Calculated properties

(001) tetragonal Hf2CrN3 surface (I4/mmm, #139), 19.7 Å film | DFT (PBEsol) | net spin moment 0.41 μB/atom
NbSn4S8Se2 (P-3m1), Pb substituting for Sn (next to 3 S and 3 Se), 1 in 16 | r²SCAN+D3(BJ) | near-Fermi-level density of states (DOS, window half-width ≈ 0.4 eV) 0.178 states/eV per atom
cubic Rb2ScAgF6 (Fm-3m, #225), Ag_Rb^×, 30-atom cell | DFT (r2SCAN) (remark: doubtful: the cell's symmetry or starting geometry may have kept it from a lower structure) | average outward movement of the atoms coordinating the defect site -0.053 Å | maximum change in position of a host atom 0.088 Å
monoclinic Sc8P3S4 (C2/m, #12), V_S^× (site 2 of 3), 30-atom cell | DFT (r2SCAN) | near-Fermi-level density of states (DOS, window half-width ≈ 0.4 eV) 0.459 states/eV per atom
monoclinic HfZr5N5 (C2/m, #12) | DFT (PBEsol) | near-Fermi-level density of states (DOS, window half-width ≈ 0.4 eV) 0.373 states/eV per atom | G_Hill 130.2 GPa | Young's modulus (Voigt–Reuss–Hill average) 330.5 GPa | Poisson's ratio (Hill) 0.269 | longitudinal acoustic velocity (polycrystalline average) 7.040 km/s | S-wave velocity of the polycrystalline material 3.959 km/s
(100) orthorhombic ordered PbS0.6Se0.2Te0.2 surface (Imm2, #44), 4.3 Å film | DFT (r2SCAN) | E_vac − E_CBM 3.16 eV
tetragonal VPd2Ag (P4/mmm, #123) | MACE-MPA-0 (machine-learned potential) (remark: without LO-TO splitting) | top zone-centre optical mode 231 1/cm
rhombohedral Ag16Al15Sn (R3m, #160) | DFT (PBEsol) (remark: doubtful) | near-Fermi-level density of states (DOS, window half-width ≈ 0.4 eV) 0.285 states/eV per atom